Computed values

When butanal adsorbed on bare Mo(110) (molecularly adsorbed at 0.89 per nm²) is calculated with r2SCAN+rVV10, the E$_{def}$,surf is 0.26 eV, the E(adsorbate in adsorbed geometry) − E(relaxed free adsorbate) is 2.39 eV, the interaction energy (E$_{int}$) of the distorted fragments, adsorbate and surface is -5.25 eV and the E$_{ads}$,nl (nonlocal dispersion part of the adsorption energy) is -0.49 eV.

We ran r2SCAN+rVV10 on SF6 adsorbed on a free sheet of graphene (coverage 0.77 per nm², intact) and found that its E$_{def}$,surf is 0.00 eV, its E(adsorbate in adsorbed geometry) − E(relaxed free adsorbate) is 0.00 eV, its interaction energy (E$_{int}$) of the distorted fragments, adsorbate and surface is -0.25 eV and its E$_{ads}$,nl (nonlocal dispersion part of the adsorption energy) is -0.18 eV.

When W(CO)$_{6}$/a-InGaZnO$_{4}$ with 6.9 surface OH groups per nm² (molecularly adsorbed at 0.86 per nm²) is calculated with r2SCAN+rVV10 (remark: one small patch, and a learned potential made the glass; the surface is metastable, as it has a lower form), the E$_{def}$,surf is 0.15 eV, the E(adsorbate in adsorbed geometry) − E(relaxed free adsorbate) is 0.02 eV, the interaction energy (E$_{int}$) of the distorted fragments, adsorbate and surface is -0.89 eV and the E$_{ads}$,nl (nonlocal dispersion part of the adsorption energy) is -0.45 eV.

When acetylacetone (enol) adsorbed on bare monoclinic HfO2(001) (coverage 0.95 per nm², intact) is calculated with r2SCAN+rVV10 (remark: the surface is metastable, as it has a lower form; at best metastable, as a reacted form is lower in r2SCAN+rVV10; a bond of the surface opens), the E$_{def}$,surf is 1.71 eV, the E(adsorbate in adsorbed geometry) − E(relaxed free adsorbate) is 2.50 eV, the interaction energy (E$_{int}$) of the distorted fragments, adsorbate and surface is -7.04 eV and the E$_{ads}$,nl (nonlocal dispersion part of the adsorption energy) is -0.55 eV.

We ran r2SCAN+rVV10 on BuSH adsorbed on TiN(111), with a full layer of NH in the places of the next N (molecularly adsorbed at 1.08 per nm²) (remark: an idealized termination) and found that its E$_{def}$,surf is 0.03 eV, its E(adsorbate in adsorbed geometry) − E(relaxed free adsorbate) is 0.01 eV, its interaction energy (E$_{int}$) of the distorted fragments, adsorbate and surface is -0.64 eV and its E$_{ads}$,nl (nonlocal dispersion part of the adsorption energy) is -0.40 eV.

We ran r2SCAN+rVV10 on the WOCl$_{4}$ adsorption complex on clean Ir(111) (molecularly adsorbed at 0.98 per nm²) (remark: partly dissociated, with a bond stretched by over 18%; at best metastable, as a reacted form is lower in r2SCAN+rVV10) and found that its E$_{def}$,surf is 0.33 eV, its E(adsorbate in adsorbed geometry) − E(relaxed free adsorbate) is 4.29 eV, its interaction energy (E$_{int}$) of the distorted fragments, adsorbate and surface is -7.55 eV, its E$_{ads}$,nl (nonlocal dispersion part of the adsorption energy) is -0.94 eV, its ΔE$_{ZPE}$ on adsorption is 0.01 eV and its highest harmonic vibrational frequency of the adsorbate is 794 cm⁻¹.

We ran r2SCAN+rVV10 on MgCp2 adsorbed on AlN(0001), with NH2 on three in four of the top Al atoms and NH3 on the rest (molecularly adsorbed at 1.00 per nm²) (remark: the slab has an unscreened polarization field) and found that its E$_{def}$,surf is 0.00 eV, its E(adsorbate in adsorbed geometry) − E(relaxed free adsorbate) is 0.01 eV, its interaction energy (E$_{int}$) of the distorted fragments, adsorbate and surface is -0.51 eV and its E$_{ads}$,nl (nonlocal dispersion part of the adsorption energy) is -0.37 eV.

When SiMeCl3 adsorbed on amorphous SiO2 with 4.1 OH per nm² (molecularly adsorbed at 0.69 per nm²) is calculated with r2SCAN+rVV10 (remark: one small patch, and a learned potential made the glass; the surface is metastable, as it has a lower form), the E$_{def}$,surf is 0.02 eV, the E(adsorbate in adsorbed geometry) − E(relaxed free adsorbate) is 0.01 eV, the interaction energy (E$_{int}$) of the distorted fragments, adsorbate and surface is -0.73 eV and the E$_{ads}$,nl (nonlocal dispersion part of the adsorption energy) is -0.40 eV.